Simulation summary

With r2SCAN, we obtain for H incorporated on the O sublattice (H_{O}) in c-indium(III) oxide (q = +1) a distance of the hydrogen atom from its nominal lattice position of 0.20 Å.

Calculations on H incorporated on the As sublattice (H_{As}) in zinc-blende gallium(III) arsenide (relaxed off-site H configuration, +2 charge state) with r2SCAN yield a distance of the hydrogen atom from its nominal lattice position of 0.74 Å.

Calculations on H incorporated on the O sublattice (H_{O}) in monoclinic hafnia (space group P21/c) (+1 charged defect at the triply coordinated oxygen position) with r2SCAN yield a distance of the hydrogen atom from its nominal lattice position of 0.06 Å.